Simulation summary

With hybrid DFT (HSE06), we obtain for Sr₂CaBN₃ (P4/mmm) a calculated band-gap energy of 1.74 eV.